First-principles data

[HSE06] BiSr4TeSBr [No. 119]: calculated lowest direct band-gap energy E_dir = 1.713 eV
[HSE06] AgSc2Au [Fm-3m], on the lattice of MgSc2Au: mean density of states in a window of roughly ±0.2 eV centred on EF = 0.542 states/eV per atom, average band velocity magnitude at EF = 6.237 10⁵ m/s